Within r2SCAN+U, monoclinic VCaSi2O6 (space group C2/c, monoclinic) is found to have a maximum magnetic moment on an individual atom of 2.23 Bohr magnetons, a saturation magnetic polarisation Js of 0.00 T and a FM stabilisation energy against the most favourable competing order of -71 meV per magnetic atom.